Simulation summary

At the r2SCAN meta-GGA level, Ca₂Ag₃InGe₄ (P4̄m2, no. 115) shows a R at λ = 450 nm of 49 %, a R at λ = 550 nm of 46 %, a R at λ = 633 nm of 48 % and a R at λ = 650 nm of 50 %.
According to r2SCAN+rVV10 shifted to the HSE06 gap, Ba₆RhAs₂Cl₃ (C2/m, no. 12) has a RI at 589 nm (close to the ab-plane normal) of 3.31, a n(589 nm) at 3° from the a axis of 3.84 and a refractive index at 589 nm for light polarized along b of 4.04.
At the r2SCAN meta-GGA level, Y₅Au₂Si₂ (Cmce, no. 64) shows a volume of 24 Å³/atom.
At the HSE06 hybrid DFT level, C₁₃H₁₇N₇O (P1̄, no. 2) shows a theoretical min. direct gap of 4.08 eV and a theoretical band gap with SOC of 4.08 eV.
According to r2SCAN meta-GGA, La2Ga2Si (Cmcm) (remark: metallic, and in good metals electrons carry most of the heat) has a bulk-to-shear modulus ratio of 1.56, a longitudinal wave velocity of 4.69 km s⁻¹, a vt of 2.75 km s⁻¹, an average sound speed v_avg of 3.05 km s⁻¹, a characteristic Debye temperature Θ of 312 K and a minimum phonon thermal conductivity of 0.67 W/m-K.
According to r2SCAN meta-GGA, CmIr₂ (Fd3̄m, no. 227) has a N(EF) of 0.45 per eV per atom.
According to r2SCAN+U, Ca₂MnPaO₆ (P2₁/c, no. 14) has a volume of 13 Å³/atom.
According to r2SCAN+U, FeCr₂TiO₆ (P1, no. 1) has a dNN(Ti–O) of 1.89 Å, a dNN(Cr–O) of 1.95 Å and a dNN(Fe–O) of 1.99 Å.
According to r2SCAN meta-GGA, AuInSn (P1̄, no. 2) has a dNN(Au–Sn) of 2.80 Å and a dNN(Au–In) of 2.86 Å.
At the r2SCAN meta-GGA level, Y₄Pd₂O (P2₁/m, no. 11) shows an unscreened Drude plasma energy of 2.12 eV, a smallest eigenvalue of the unscreened plasma frequency tensor of 1.69 eV, a lowest plasmon energy of 10.83 eV, a negative of the ratio of the real to the imaginary part of the permittivity at 633 nm of 0.39, a solar absorptance of an opaque sample of 46 % and a visible light transmittance of a 10 nm film of 46 %.
According to r2SCAN meta-GGA, YbPtAl (Pnma) has a L* of 78, an a* value of 7, a b* coordinate in CIELAB colour space of 0.00 and a C*ab of 7.
According to r2SCAN+rVV10, KIn₅Br₆ (C2/m, no. 12) has a zz component of the K electric-field-gradient tensor in its principal axis system of 0.24 ×10²¹ V/m², a (Vxx − Vyy)/Vzz at the K site of 0.08, a K NQCC (absolute value) of 0.353 MHz and a highest NQR transition frequency for K of 0.177 MHz.
According to r2SCAN meta-GGA, Pd₈Si₂P (C2/m, no. 12) has a R at λ = 450 nm of 49 %, a R at λ = 550 nm of 54 %, a R at λ = 633 nm of 53 % and a R at λ = 650 nm of 53 %.
At the r2SCAN meta-GGA level, Na₂Ti(BO₃)₂ (C2/m, no. 12) shows an electron density-of-states effective mass of 2.9 m0, an effective conduction band density of states (300 K) of 1.3e+20 per cm³, a splitting between the lowest and second-lowest conduction bands of 0.31 eV, a hole effective mass of 2.5 m0, a m*_DOS,h of 4.3 m0 and an effective valence band density of states (300 K) of 2.2e+20 per cm³.
At the HSE06 hybrid DFT level, CsMg4Mn6O15 (Im-3m) shows a max. abs. magnetic moment per Mn atom (within atomic spheres) of 3.09 μB.
According to r2SCAN meta-GGA, Sc2Zr4Ge3C3 (C2/c) has a formation energy per atom of -0.9 eV atom⁻¹.